Simulation summary

compound  symmetry  system  method  result
tetragonal ZnCN2  I-42d  uniaxial strain ∥ [110]: -1.5%  r2SCAN  strain-induced change in total energy 0.504 meV atom⁻¹; uniaxial stress σ (positive in tension) -0.819 GPa
rhombohedral BaZn2Si  R-3m  -  MACE-MPA-0 (machine-learned potential)  minimum optical phonon frequency ω_min at the Γ point (imaginary modes negative) -67.86 cm-1